{"formula": "SiHMe3 adsorbed on W(110), with half a layer of O in threefold hollows (2×1)", "case": "coverage 0.88 per nm², intact", "xc": "rev-vdW-DF2", "shortest bond from adsorbate H to surface W [Å]": 1.97}